HSE run on PdP₂ (C2/c, #15) finished: min. P–1NN distance = 2.201 Å, maximum distance from P to its first-shell neighbors = 2.338 Å